TiS2 (titanium(IV) sulfide), 2D sheet, in-plane strain: +3%, biaxial / GFN1-xTB (tight binding) / lowest optical phonon frequency at Γ (imaginary shown as negative) 175.9 cm-1
CaZrTi2O7 in C2 / rigid-ion Morse (force field) (remark: doubtful: it relaxed to a cell whose proportions differ from the given one's by over 8%) / lowest optical phonon frequency at Γ (imaginary shown as negative) -55.40 cm-1